Q: What does HSEsol+SOC give for Hf2Pd3Ag (space group P4mm, tetragonal) (-0.5% axial strain in the [001] direction)?
A: The density of states within about 0.2 eV of the Fermi level is 0.256 states/eV per atom, the energy relative to the unstrained cell is 0.282 meV/atom and the uniaxial stress, positive in tension is -1.091 GPa.

Task: estimate the r²SCAN result for K2AgF3 (space group Immm, orthorhombic).
Answer: lowest optical phonon at the zone centre (negative if imaginary) 73.08 cm⁻¹, mean electronic relative permittivity 2.341 and long-wavelength refractive index (mean over directions) 1.530

Q: What does r2SCAN+D3(BJ) give for MgSe (space group P42/mnm) (+1.6% biaxial strain in the (100) plane)?
A: The energy relative to the unstrained cell is 0.167 meV/atom and the mean in-plane stress, positive in tension is 0.365 GPa.

Q: What does HSE give for rutile tin dioxide (uniaxially strained by +3.6% along [001], zero transverse strain)?
A: The calculated band gap is 2.26 eV.
As measured, SnO2 (P42/mnm) has a band gap of 3.6 eV (n-type).

Q: What does DFT-LDA give for MgCd3O4 (space group I4/mmm, tetragonal)?
A: The volume is 11.9 Å³/atom.

Q: What does HSE give for Ta5In3 (space group Cmmm, orthorhombic)?
A: The formation energy is 0.05 eV/atom.

Task: estimate the PET-MAD-S 1.6 (machine-learned potential) result for CaMgSi3 (space group Pmn21, orthorhombic).
Answer: volume 22.6 Å³/atom

Task: estimate the GGA-PBEsol result for Cu3Au-type MnPt3 (-0.8% isotropic strain within the (110) plane).
Answer: density of states within about 0.2 eV of the Fermi level 0.821 states/eV per atom, mean Fermi velocity 4.023 10⁵ m/s, spin polarisation near the Fermi level 31.31 %, largest spin moment on one atom 3.747 μB, energy relative to the unstrained cell 2.431 meV/atom and mean in-plane stress, positive in tension -3.398 GPa
When unstrained MnPt3 (Cu3Au type, Pm-3m) is measured, the ordered moment is 3.6 μB (for Mn, 77 K, atomically ordered).

Q: What does PET-MAD-S 1.6 (machine-learned potential) give for WZn (space group P21/m, monoclinic)?
A: The volume is 14.8 Å³/atom.

Task: estimate the r2SCAN+D3(BJ) result for BAl3N2As2 (space group Cm).
Answer: formation energy -0.66 eV/atom

Q: What does GGA-PBEsol give for scandium dioxide (ScO2) (space group C2/m, monoclinic) (uniaxially strained by +3% along [100], zero transverse strain)?
A: The calculated band gap is 3.33 eV.

Task: estimate the r²SCAN result for Lu3N2 (space group P-3m1, trigonal) (fixed Sc3N2 cell).
Answer: resistivity from phonons at 300 K (in the basal plane) 12.34 μΩ cm, resistivity from phonons at 300 K (along c) 50.81 μΩ cm, electron-phonon coupling constant λ 0.215 and electrons' mean free path at 300 K 12.47 nm

Task: estimate the r²SCAN result for Rb3KN4F2 (space group Cm).
Answer: density of states within about 0.4 eV of the Fermi level 0.401 states/eV per atom, highest zone-centre vibration of the computed cell 1942 cm⁻¹ and energy of mixing from K2N2F and Rb2N2F in the C2/m structure 3.26 meV/atom

Task: estimate the r²SCAN result for Li2Ga2S3Se (space group C2).
Answer: hole mass (harmonic mean over directions) 0.607 m_e

Q: What does GGA-PBEsol give for CaAg2La (space group Fm-3m)?
A: The formation energy is -0.29 eV/atom.

Task: estimate the r²SCAN result for Mg4Ga4PN3 (space group I4mm).
Answer: formation energy -0.43 eV/atom